Calculated properties

Sr2Mg2AgAu3Zn2 (space group C2) | r2SCAN | D(E) averaged from about 0.4 eV below to about 0.4 eV above EF 0.439 states/eV per atom
Sn₅Te₆ (space group C2/m), (110) slab, t_film = 12.4 Å | WC | computed band gap Eg 0.00 eV
Co₂HfSi₂ (space group I4/mmm), silver replacing cobalt (AgCo), 1 out of 10 | HSE06 | D(E) averaged from about 0.4 eV below to about 0.4 eV above EF 0.333 states/eV per atom
Ti₄CuZn (space group P4/mmm), (110) slab, t_film = 8.2 Å | r2SCAN | average nearest-neighbor distance 2.636 Å | film thickness measured between the outermost atomic centers 6.237 Å | minimum interatomic distance 2.554 Å